First-principles data

Task: estimate the r2SCAN molecular dynamics result for the recoil ejection of HfBr from the surface of hydroxylated monoclinic HfO<sub>2</sub>(-111) surface carrying 2.3 terminal and 2.3 bridging OH per nm², modified by Br substitution of OH at 3.1 per nm² (collective outward surface-normal recoil of 23.82 eV on HfBr with its co-shared ligands, 5 Hf-O, 1 Hf-Br and 1 Br-Hf substrate bonds, Hf 2.05 Å below the highest atom, 1.31 nm² cell, 0 K, one trajectory, ejecta = kicked atoms and ligands that came along, less those that separated).
Answer: rise of the departing fragment (at 127.3 fs) 3.50 Å, rise of the departing fragment (at 182.8 fs) 4.01 Å, rise of the departing fragment (at 238.3 fs) 4.51 Å and rise of the departing fragment (at 284.8 fs) 5.01 Å